Calculated properties

1. Pt3Au2Cu4 [C2/m], (100) surface, 4.0 Å film: r2SCAN surface energy 1.7 J/m²
2. KNa2P [Fm-3m], (110) surface, 12.7 Å film: LAK (remark: doubtful: it includes the strain energy of another functional's geometry) surface energy 0.5 J/m²
3. YZn2Sn2 [No. 63], (001) surface, 8.6 Å thick layer: PET-OMat-S (machine-learned potential) surface energy 0.7 J/m²
4. Hf2Pd2Au [No. 63], (110) surface, 9.3 Å thick layer: r2SCAN surface energy 1.8 J/m²